Computed values

Crystal	Space group	Theory	Remark	Result
MgBa₂H₆	P3̄m1, trigonal	HSE06	-	theoretical least direct gap 3.97 eV; theoretical band gap with spin-orbit coupling 3.89 eV
In₂ErKBr₆	R3, rhombohedral	HSE06	4f levels left out	theoretical least direct gap 4.16 eV
CaMg2S3	P-3m1	r²SCAN	-	theoretical least direct gap 3.97 eV
Li2Cr(PO4)2	Cc	HSE06	-	theoretical least direct gap 1.89 eV
VPaKO₅	C2/c, monoclinic	HSE06	-	theoretical least direct gap 2.46 eV; theoretical band gap with spin-orbit coupling 2.30 eV
Cs2CuCdCl6	I4/mmm	r²SCAN+U+rVV10	-	theoretical least direct gap 1.34 eV
Ra₃NBr₃	C2/m, monoclinic	r²SCAN+rVV10	-	theoretical least direct gap 1.29 eV; theoretical band gap with spin-orbit coupling 1.11 eV
C₁₀H₁₂Cl₂N₂	P2₁/c, monoclinic	HSE06	-	theoretical least direct gap 3.63 eV; theoretical band gap with spin-orbit coupling 3.62 eV
SnK₂Te₂S	C2/m, monoclinic	r²SCAN+rVV10	-	theoretical least direct gap 1.04 eV; theoretical band gap with spin-orbit coupling 0.91 eV
C₁₂H₁₀Cl₂N₆S₂Zn	C2/c, monoclinic	HSE06	-	theoretical least direct gap 3.19 eV; theoretical band gap with spin-orbit coupling 2.83 eV
CaSb₂F₁₂	P1̄, triclinic	HSE06	-	theoretical least direct gap 7.47 eV; theoretical band gap with spin-orbit coupling 7.47 eV; theoretical least direct gap with spin-orbit coupling 7.47 eV
TiBeCs₂S₄	Fddd, orthorhombic	HSE06	-	theoretical least direct gap 3.20 eV; theoretical band gap with spin-orbit coupling 3.20 eV